DFT results

Within rev-vdW-DF2, As substituting for Se (next to 2 Hf and 1 Sn) in HfSnSe4 (space group P2/m) (1 in 16) is found to have an electronic density of states near the Fermi level (within about 0.4 eV) of 0.201 states/eV per atom.
Within GGA-PBEsol, a neutral vacant aluminum site (VAl) (5-fold site) in BaAl4 (space group No. 139) (calculated in a cell of 45 atoms) is found to have an electronic density of states near the Fermi level (within about 0.4 eV) of 0.320 states/eV per atom.
Nitrogen-site carbon (CN) (next to 2 Hf and 4 Ti) in ordered Hf0.5Ti1.5N (space group No. 31) (x_C = 12.5%) was studied in r²SCAN, where its electronic density of states near the Fermi level (within about 0.4 eV) equals 0.471 states/eV per atom.
Within PBE+D3(BJ), Sb substituting for Te (site 3 of 3) in Ti4S2Se3Te3 (space group P3m1) (1 in 9) is found to have an electronic density of states near the Fermi level (within about 0.4 eV) of 0.672 states/eV per atom.
Fe substituting for Co in TaNbCo4 (space group F-43m) (1 in 16) was studied in GGA-PBEsol, where its electronic density of states near the Fermi level (within about 0.4 eV) equals 1.437 states/eV per atom and its spin polarisation of the electronic states near the Fermi level equals -7.07 %.
Within GGA-PBE, a neutral vacant aluminum site (VAl) (next to 4 Cu and 4 Ni) in NiCu2Al3 (space group No. 10) (calculated in a cell of 24 atoms) is found to have an electronic density of states near the Fermi level (within about 0.4 eV) of 0.273 states/eV per atom.
Selenium-site chlorine (ClSe) in ZrSnS2Se2 (space group No. 10) (+3% biaxial strain in the (100) plane (indexed on the ordered cell), 25% Cl doping) was studied in DFT-LDA, where its electronic density of states near the Fermi level (within about 0.4 eV) equals 0.215 states/eV per atom.
Within optB86b-vdW, Sr2Cu3O4Br2 (space group I4/mmm) (remark: doubtful) is found to have an electronic density of states near the Fermi level (within about 0.4 eV) of 0.244 states/eV per atom and a maximum local spin moment of 0.483 μB.
TaWMo2P4 (space group No. 25) (at a (001) biaxial strain of -0.8%, indices referred to the ordered structure's axes) was studied in rev-vdW-DF2, where its electronic density of states near the Fermi level (within about 0.4 eV) equals 0.378 states/eV per atom.
A neutral vacant chlorine site (VCl) in PbHCl (space group No. 194) (calculated in a cell of 24 atoms) was studied in GGA-PBEsol, where its electronic density of states near the Fermi level (within about 0.4 eV) equals 0.158 states/eV per atom.
Within PW91, gallium-site germanium (GeGa) (next to 8 Ga, 3 W and 1 Zr) in ZrWGa6 (space group No. 12) (x_Ge = 16.7%) is found to have an electronic density of states near the Fermi level (within about 0.4 eV) of 0.444 states/eV per atom.
Within LDA (VWN), MoVTe4 (space group No. 187) is found to have an electronic density of states near the Fermi level (within about 0.4 eV) of 0.410 states/eV per atom, a spin polarisation of the electronic states near the Fermi level of -16.00 % and a maximum local spin moment of 0.774 μB.
WHfS2Se2 (space group Pm) was studied in DFT-LDA, where its electronic density of states near the Fermi level (within about 0.4 eV) equals 0.544 states/eV per atom.
Within GGA-PBE, neutral antisite ruthenium on the nickel sublattice (RuNi) in Ru3Ni (space group No. 187) (biaxially strained by +1% in the (0001) plane, cell of 36 atoms) is found to have an electronic density of states near the Fermi level (within about 0.4 eV) of 1.071 states/eV per atom.
Within GGA-PBEsol, a neutral interstitial oxygen atom (O(i)) in rhombohedral Sb (space group No. 166) (calculated in a cell of 32 atoms) is found to have an electronic density of states near the Fermi level (within about 0.4 eV) of 0.252 states/eV per atom.
ordered TaSi0.5Ge0.5 (space group No. 47) was studied in GGA-PBEsol, where its electronic density of states near the Fermi level (within about 0.4 eV) equals 0.445 states/eV per atom.
VIr3 (space group No. 139) was studied in GGA-PBE, where its electronic density of states near the Fermi level (within about 0.4 eV) equals 0.804 states/eV per atom.
Sulfur-site chlorine (ClS) (5-fold site) in LiScTaS4 (space group No. 10) (x_Cl = 12.5%) was studied in rev-vdW-DF2, where its electronic density of states near the Fermi level (within about 0.4 eV) equals 0.253 states/eV per atom.
Within GGA-PBE, Fe substituting for Ru in RuIrSi4 (space group P4/mmm) (1 in 4) is found to have an electronic density of states near the Fermi level (within about 0.4 eV) of 0.541 states/eV per atom.
Molybdenum-site silver (AgMo) in NbWMo (space group No. 156) (x_Ag = 16.7%) was studied in rSCAN, where its electronic density of states near the Fermi level (within about 0.4 eV) equals 0.633 states/eV per atom.
Within DFT-LDA, TiTaSi4 (space group Amm2) is found to have an electronic density of states near the Fermi level (within about 0.4 eV) of 0.428 states/eV per atom.
Neutral antisite germanium on the tungsten sublattice (GeW) in WGeSi (space group No. 107) (calculated in a cell of 27 atoms) was studied in WC (remark: doubtful: the average over energy may be far from the value at the Fermi level itself, and can even change the other way), where its electronic density of states near the Fermi level (within about 0.4 eV) equals 0.246 states/eV per atom.
Sulfur-site phosphorus (PS) (next to 3 W) in TaWS2Se2 (space group No. 156) (x_P = 12.5%) was studied in optB88-vdW (remark: doubtful: the cells may differ in a second way, such as a distortion that only some of them made, so their differences needn't come from the stated change), where its electronic density of states near the Fermi level (within about 0.4 eV) equals 0.453 states/eV per atom.
Carbon-site boron (BC) in Zr2InC MAX phase (space group No. 194) (1 out of 8) was studied in GGA-PBE, where its electronic density of states near the Fermi level (within about 0.4 eV) equals 0.378 states/eV per atom.
TiHfCN (space group No. 123) was studied in GGA-PBEsol, where its electronic density of states near the Fermi level (within about 0.4 eV) equals 0.303 states/eV per atom.
Within GGA-PBEsol, a neutral Zr-on-Sr antisite in SrZrAs2 (space group R-3m) (28-atom cell) is found to have an electronic density of states near the Fermi level (within about 0.4 eV) of 0.255 states/eV per atom.
Cu3Au-type TaIr3 was studied in revTPSS, where its electronic density of states near the Fermi level (within about 0.4 eV) equals 0.393 states/eV per atom.
Within GGA-PBE, Cu3Al (space group No. 123) is found to have an electronic density of states near the Fermi level (within about 0.4 eV) of 0.310 states/eV per atom.
Carbon-site sulfur (SC) in Zr2AlC MAX phase (1 out of 8) was studied in GGA-PBE, where its electronic density of states near the Fermi level (within about 0.4 eV) equals 0.406 states/eV per atom.
CaCd3Si (space group No. 129) was studied in revPBE+D3(BJ), where its electronic density of states near the Fermi level (within about 0.4 eV) equals 0.371 states/eV per atom.
Aluminum-site cadmium (CdAl) (11-fold site) in Pt2Al3 (space group No. 164) (-0.8% (0001) epitaxial strain, dopant fraction 1/27) was studied in GGA-PBEsol, where its electronic density of states near the Fermi level (within about 0.4 eV) equals 0.195 states/eV per atom.
Silicon-site aluminum (AlSi) (site 2 of 2) in MoSiC2 (space group No. 156) (1 out of 8) was studied in SCAN, where its electronic density of states near the Fermi level (within about 0.4 eV) equals 0.395 states/eV per atom.